Compound; Symmetry; Theory; Result
B3P2N; Cmcm, No. 63; r2SCAN+rVV10; mean distance from P to its 3 nearest neighbours 1.863 Å
AsSb4P; Cm; r2SCAN+D3(BJ); "mean distance from P to its 3 nearest neighbours 2.584 Å; mean distance from Sb to its 3 nearest neighbours 2.749 Å"
B4P3N; Imm2; r2SCAN+rVV10; mean distance from P to its 3 nearest neighbours 1.851 Å
AsPSe3; C2/m; HSE06+D3; "mean distance from P to its 3 nearest neighbours 2.419 Å; mean distance from As to its 3 nearest neighbours 2.443 Å"
Ba2Sr2Au4AsP3; C2, No. 5; r2SCAN meta-GGA; "mean distance from P to its 3 nearest neighbours 2.456 Å; mean distance from As to its 3 nearest neighbours 2.587 Å"